Simulation summary

| Crystal | Symmetry | Case | Method | Remark | Result |
|---|---|---|---|---|---|
| MgSnP2 | I-42d | bands: hse06, direction: fastest, kelvin: 300, field: 20, length: 50 | ensemble Monte Carlo (on r2SCAN's valleys corrected by HSE06) | - | maximum drift velocity of electrons 1.40 10⁷ cm/s; fall of the electrons' velocity between the field of its maximum and twice that field 28 %; drift velocity of electrons at 20 kV/cm 1.39 10⁷ cm/s; mean velocity of electrons over their first 50 nm at 20 kV/cm 1.18 10⁷ cm/s |
| BeIn6As4Se4 | F-43m | bands: hse06, direction: fastest, kelvin: 300, field: 100, length: 50 | ensemble Monte Carlo (on r2SCAN's valleys corrected by HSE06) | - | maximum drift velocity of electrons 1.78 10⁷ cm/s; field at which electrons reach 90% of their maximum velocity 11 kV/cm; field at the electrons' peak velocity 15 kV/cm; fall of the electrons' velocity between the field of its maximum and twice that field 27 %; drift velocity of electrons at 100 kV/cm 0.74 10⁷ cm/s; mean energy of electrons at 100 kV/cm 0.979 eV |
| AgHg2GaS4 | I-42m | bands: hse06, direction: fastest, kelvin: 300, field: 100, length: 50 | ensemble Monte Carlo (on r2SCAN's valleys corrected by HSE06) | - | maximum drift velocity of electrons 1.91 10⁷ cm/s; field at which electrons reach 90% of their maximum velocity 28 kV/cm; field at the electrons' peak velocity 37 kV/cm; fall of the electrons' velocity between the field of its maximum and twice that field 29 %; drift velocity of electrons at 100 kV/cm 1.14 10⁷ cm/s; mean energy of electrons at 100 kV/cm 1.142 eV |
| CuCd2GaTe4 | I-4 | bands: hse06, direction: fastest, kelvin: 300, field: 100, length: 50 | ensemble Monte Carlo (on r2SCAN's valleys corrected by HSE06) | - | maximum drift velocity of electrons 1.23 10⁷ cm/s; field at which electrons reach 90% of their maximum velocity 5.6 kV/cm; field at the electrons' peak velocity 7.8 kV/cm; fall of the electrons' velocity between the field of its maximum and twice that field 22 %; drift velocity of electrons at 100 kV/cm 0.44 10⁷ cm/s; mean energy of electrons at 100 kV/cm 0.721 eV |
| Cd4InGaAs2S4 | Cm | bands: hse06, direction: fastest, kelvin: 300, field: 100, length: 50 | ensemble Monte Carlo (on r2SCAN's valleys corrected by HSE06) | - | maximum drift velocity of electrons 2.05 10⁷ cm/s; field at which electrons reach 90% of their maximum velocity 19 kV/cm; field at the electrons' peak velocity 26 kV/cm; fall of the electrons' velocity between the field of its maximum and twice that field 33 %; drift velocity of electrons at 100 kV/cm 0.89 10⁷ cm/s; mean energy of electrons at 100 kV/cm 1.015 eV |
| B3 AlP | - | bands: hse06, direction: fastest, kelvin: 300, field: 100, length: 50 | ensemble Monte Carlo (on r2SCAN's valleys corrected by HSE06) | - | maximum drift velocity of electrons 1.59 10⁷ cm/s; field at which electrons reach 90% of their maximum velocity 69 kV/cm; fall of the electrons' velocity between the field of its maximum and twice that field 15 %; drift velocity of electrons at 100 kV/cm 1.57 10⁷ cm/s; mean energy of electrons at 100 kV/cm 0.173 eV; mean velocity of electrons over their first 50 nm at 100 kV/cm 1.57 10⁷ cm/s |
| Si2S3 | R-3 | bands: hse06, direction: fastest, kelvin: 300, field: 20, length: 50 | ensemble Monte Carlo (on r2SCAN's valleys corrected by HSE06) | - | maximum drift velocity of electrons 0.63 10⁷ cm/s; field at which electrons reach 90% of their maximum velocity 340 kV/cm; fall of the electrons' velocity between the field of its maximum and twice that field 9 %; drift velocity of electrons at 20 kV/cm 0.08 10⁷ cm/s; mean energy of electrons at 20 kV/cm 0.043 eV; mean velocity of electrons over their first 50 nm at 20 kV/cm 0.08 10⁷ cm/s |
| tetragonal AgInSe2 | - | bands: hse06, direction: fastest, kelvin: 300, field: 20, length: 50 | ensemble Monte Carlo (on r2SCAN's valleys corrected by HSE06) | - | maximum drift velocity of electrons 1.99 10⁷ cm/s; field at which electrons reach 90% of their maximum velocity 8.6 kV/cm; mean velocity of electrons over their first 50 nm at 20 kV/cm 1.95 10⁷ cm/s; electron mobility along the field by Monte Carlo 2500 cm²/(V s) |
| BeAlAsTe | P6_3mc | bands: hse06, direction: fastest, kelvin: 300, field: 100, length: 50 | ensemble Monte Carlo (on r2SCAN's valleys corrected by HSE06) | - | maximum drift velocity of electrons 1.19 10⁷ cm/s; field at which electrons reach 90% of their maximum velocity 69 kV/cm; fall of the electrons' velocity between the field of its maximum and twice that field 12 %; drift velocity of electrons at 100 kV/cm 1.17 10⁷ cm/s; mean energy of electrons at 100 kV/cm 0.124 eV; mean velocity of electrons over their first 50 nm at 100 kV/cm 1.21 10⁷ cm/s |
| BeB2Se4 | I-4 | bands: hse06, direction: fastest, kelvin: 300, field: 100, length: 50 | ensemble Monte Carlo (on r2SCAN's valleys corrected by HSE06) | still rising where the simulation ends | maximum drift velocity of electrons 1.08 10⁷ cm/s |
| GaP | P63mc | bands: hse06, direction: fastest, kelvin: 300, field: 100, length: 50 | ensemble Monte Carlo (on r2SCAN's valleys corrected by HSE06) | - | maximum drift velocity of electrons 1.11 10⁷ cm/s; field at which electrons reach 90% of their maximum velocity 57 kV/cm; fall of the electrons' velocity between the field of its maximum and twice that field 9 %; drift velocity of electrons at 100 kV/cm 1.11 10⁷ cm/s; mean energy of electrons at 100 kV/cm 0.162 eV; mean velocity of electrons over their first 50 nm at 100 kV/cm 1.24 10⁷ cm/s |
| LaBiO4 | C2/c | bands: hse06, direction: fastest, kelvin: 300, field: 300, length: 50 | ensemble Monte Carlo (on r2SCAN's valleys corrected by HSE06) | - | maximum drift velocity of electrons 1.86 10⁷ cm/s; field at which electrons reach 90% of their maximum velocity 280 kV/cm; fall of the electrons' velocity between the field of its maximum and twice that field 18 %; drift velocity of electrons at 300 kV/cm 1.72 10⁷ cm/s; mean energy of electrons at 300 kV/cm 0.144 eV; mean velocity of electrons over their first 50 nm at 300 kV/cm 1.68 10⁷ cm/s |
| ordered In0.5Al0.5P | P-4m2 | bands: hse06, direction: fastest, kelvin: 300, field: 100, length: 50 | ensemble Monte Carlo (on r2SCAN's valleys corrected by HSE06) | - | maximum drift velocity of electrons 1.24 10⁷ cm/s; field at which electrons reach 90% of their maximum velocity 61 kV/cm; fall of the electrons' velocity between the field of its maximum and twice that field 14 %; drift velocity of electrons at 100 kV/cm 1.24 10⁷ cm/s; mean energy of electrons at 100 kV/cm 0.153 eV; mean velocity of electrons over their first 50 nm at 100 kV/cm 1.28 10⁷ cm/s |
| LiYMg2Cd4Te8 | P-3m1 | bands: hse06, direction: fastest, kelvin: 300, field: 100, length: 50 | ensemble Monte Carlo (on r2SCAN's valleys corrected by HSE06) | still rising where the simulation ends | maximum drift velocity of electrons 0.51 10⁷ cm/s |
| PtS2 | P-3m1 | bands: hse06, direction: fastest, kelvin: 300, field: 100, length: 50, screening: 0.058 | ensemble Monte Carlo (on r2SCAN's valleys corrected by HSE06, with an input set by hand) | with an input chosen by hand, with couplings borrowed from higher states | maximum drift velocity of electrons 0.82 10⁷ cm/s; field at which electrons reach 90% of their maximum velocity 130 kV/cm; fall of the electrons' velocity between the field of its maximum and twice that field 8 %; drift velocity of electrons at 100 kV/cm 0.68 10⁷ cm/s; mean energy of electrons at 100 kV/cm 0.066 eV; mean velocity of electrons over their first 50 nm at 100 kV/cm 0.66 10⁷ cm/s |
| Hg2CdZnSeS3 | Cm | bands: hse06, direction: fastest, kelvin: 300, field: 100, length: 50, deformation: 2 | ensemble Monte Carlo (on r2SCAN's valleys corrected by HSE06, with an input set by hand) | with an input chosen by hand | maximum drift velocity of electrons 1.90 10⁷ cm/s; field at which electrons reach 90% of their maximum velocity 24 kV/cm; field at the electrons' peak velocity 32 kV/cm; fall of the electrons' velocity between the field of its maximum and twice that field 29 %; drift velocity of electrons at 100 kV/cm 1.02 10⁷ cm/s; mean energy of electrons at 100 kV/cm 1.030 eV |
| Li2GeSe3 | Cmc21 | bands: hse06, direction: fastest, kelvin: 300, field: 100, length: 50 | ensemble Monte Carlo (on r2SCAN's valleys corrected by HSE06) | with couplings borrowed from higher states | maximum drift velocity of electrons 0.50 10⁷ cm/s; field at which electrons reach 90% of their maximum velocity 300 kV/cm; fall of the electrons' velocity between the field of its maximum and twice that field 9 %; drift velocity of electrons at 100 kV/cm 0.25 10⁷ cm/s; mean energy of electrons at 100 kV/cm 0.050 eV; mean velocity of electrons over their first 50 nm at 100 kV/cm 0.25 10⁷ cm/s |
| PbSi2O6 | P-31m | bands: hse06, direction: fastest, kelvin: 300, field: 100, length: 50, height: 1.2 | ensemble Monte Carlo (on r2SCAN's valleys corrected by HSE06, with an input set by hand) | with an input chosen by hand | maximum drift velocity of electrons 2.58 10⁷ cm/s; field at which electrons reach 90% of their maximum velocity 290 kV/cm; fall of the electrons' velocity between the field of its maximum and twice that field 19 %; drift velocity of electrons at 100 kV/cm 1.55 10⁷ cm/s; mean energy of electrons at 100 kV/cm 0.070 eV; mean velocity of electrons over their first 50 nm at 100 kV/cm 1.45 10⁷ cm/s |